## tetragonal KNaLiVSe4 (I-4)
HSE06 hybrid DFT results
calculated electronic band gap: 1.99 eV

## Rb2K3AuO2Te (Pmm2), on the lattice of Rb2K3AgO2Te
r2SCAN meta-GGA results
calculated electronic band gap: 1.51 eV

## tetragonal Pb2Zn2BiSbF2 (P4mm)
r2SCAN+rVV10+SOC results
calculated electronic band gap: 0.00 eV

## BaB2PbO6 (R-3), +3% biaxial strain in the (10-10) plane
WC results
calculated electronic band gap: 1.81 eV

## tetragonal RhCu2Zn4 (I4/mmm)
DFT-LDA results
calculated electronic band gap: 0.00 eV

## triclinic In4S2Te3Se (P1)
r2SCANh results
calculated electronic band gap: 1.96 eV

## cubic V6RhNi (Pm-3)
HSE06 hybrid DFT results
calculated electronic band gap: 0.00 eV

## tetragonal BeAg2GeO4 (I-4)
HSE06 hybrid DFT results
calculated electronic band gap: 2.20 eV